First-principles data

## single Mo adatom on the Ru(0001) surface whose outermost layer is one-quarter Zn
transition-state theory on r2SCAN+rVV10 with PBEsol's prefactor results
remark: not checked against measurements; the slab's magnetism may be an artefact; the added element's arrangement is assumed
rate per path of hopping in the easiest direction (25 °C): 6.4e-16 s⁻¹
rate per path of hopping in the easiest direction (100 °C): 2.4e-10 s⁻¹
rate per path of hopping in the easiest direction (250 °C): 0.00053 s⁻¹
rate per path of hopping in the easiest direction (400 °C): 1.7 s⁻¹

## isolated iridium adatom on the (111) surface of copper subjected to 3% tensile biaxial strain
transition-state theory on r2SCAN+rVV10 results
remark: not checked against measurements; functionals disagree on its spin; only a scale, as the barrier is under 3 kT
rate per path of hopping in the easiest direction (25 °C): 7.1e+11 s⁻¹
rate per path of hopping in the easiest direction (100 °C): 8.5e+11 s⁻¹
rate per path of hopping in the easiest direction (250 °C): 1e+12 s⁻¹
rate per path of hopping in the easiest direction (400 °C): 1.2e+12 s⁻¹

## a single Cu adatom on one layer of pseudomorphic Cu on Ir(111)
transition-state theory on PBEsol with r2SCAN+rVV10's prefactor results
remark: not checked against measurements; the added element's arrangement is assumed
rate per path of hopping in the easiest direction (25 °C): 3.6e+10 s⁻¹
rate per path of hopping in the easiest direction (100 °C): 8.3e+10 s⁻¹

## a single Cu adatom on one layer of pseudomorphic Cu on Mo(110)
transition-state theory on RPBE with r2SCAN+rVV10's prefactor results
remark: not checked against measurements; it's partly embedded in the top layer; the added element's arrangement is assumed
rate per path of hopping in the easiest direction (25 °C): 2.9e+08 s⁻¹
rate per path of hopping in the easiest direction (100 °C): 2e+09 s⁻¹
rate per path of hopping in the easiest direction (250 °C): 1.9e+10 s⁻¹
rate per path of hopping in the easiest direction (400 °C): 6.3e+10 s⁻¹

## single Mo adatom on the W(110) surface whose outermost layer is one-quarter Pd
transition-state theory on PBEsol with r2SCAN+rVV10's prefactor results
remark: not checked against measurements; the added element's arrangement is assumed
rate per path of hopping in the easiest direction (25 °C): 1.9e-10 s⁻¹
rate per path of hopping in the easiest direction (100 °C): 5.7e-06 s⁻¹
rate per path of hopping in the easiest direction (250 °C): 0.71 s⁻¹
rate per path of hopping in the easiest direction (400 °C): 470 s⁻¹

## single Ir adatom on fcc Co(111)
transition-state theory on RPBE results
remark: the same calculation in r2SCAN+rVV10 missed its lab check on barriers
rate per path of hopping in the easiest direction (25 °C): 4.7e+09 s⁻¹
rate per path of hopping in the easiest direction (100 °C): 1.6e+10 s⁻¹
rate per path of hopping in the easiest direction (250 °C): 6.2e+10 s⁻¹

## single Rh adatom on Rh(111) with a 3:1 Rh:Ti mixed surface layer
transition-state theory on r2SCAN+rVV10 with PBEsol's prefactor results
remark: not checked against measurements; the program warned about an electronic state; the slab's magnetism may be an artefact; the added element's arrangement is assumed
rate per path of hopping in the easiest direction (25 °C): 7800 s⁻¹
rate per path of hopping in the easiest direction (100 °C): 370000 s⁻¹
rate per path of hopping in the easiest direction (250 °C): 3.1e+07 s⁻¹
rate per path of hopping in the easiest direction (400 °C): 3.6e+08 s⁻¹

## single W adatom on one layer of pseudomorphic Ti on Ta(110)
transition-state theory on r2SCAN+rVV10 with PBEsol's prefactor results
remark: not checked against measurements; the program warned about an electronic state; the added element's arrangement is assumed
rate per path of hopping in the easiest direction (25 °C): 120000 s⁻¹
rate per path of hopping in the easiest direction (100 °C): 3.7e+06 s⁻¹
rate per path of hopping in the easiest direction (250 °C): 2e+08 s⁻¹
rate per path of hopping in the easiest direction (400 °C): 1.8e+09 s⁻¹